With WC, we obtain for ordered Mg0.75Zn0.25O (11-20) [No. 156] (6.6 Å film) a CBM depth below vacuum of 2.94 eV.

With LDA, we obtain for a nanosheet of NiPS3 (nickel thiophosphate) [No. 12] (1 layer) (remark: not the ground state) a net spin moment of 0.33 μB per atom.

Calculations on a neutral Al vacancy (site 1 of 2) in ScGaAl2O6 [No. 8] (30-atom cell) with PBEsol yield a computed widest band gap in the vicinity of the Fermi level of 3.548 eV and a computed occupied-unoccupied gap of 0.214 eV.

With PET-OMat-S+D3(BJ) (machine-learned potential), we obtain for a neutral Cl vacancy (site 6 of 7) in ordered BaI0.25Cl1.75 [No. 6] (24-atom cell, from the pure elements) a defect formation enthalpy ΔHf of 4.52 eV.

Calculations on a nanosheet of ZrSn3S8 [No. 12] (1 layer) with LDA yield a computed bandgap of 0.61 eV.

Calculations on neutral Hf on the Zr site in ordered Zr0.5Hf0.5O2 [No. 115] (under +1% of biaxial strain in the (001) plane, 24-atom cell, from the pure elements) with PBEsol (remark: doubtful) yield a defect formation enthalpy ΔHf of -0.28 eV.

With PBEsol, we obtain for Zn substituting for Al (next to 8 Al, 1 Nb and 3 Ti) in TiNbAl6 [C2/m] (1 in 18) a substitutional energy of 0.43 eV.

With PBEsol, we obtain for a neutral Si vacancy in ZrSiTe (zirconium silicon telluride) [No. 129] (24-atom cell, from the pure elements) a defect formation enthalpy ΔHf of 2.56 eV.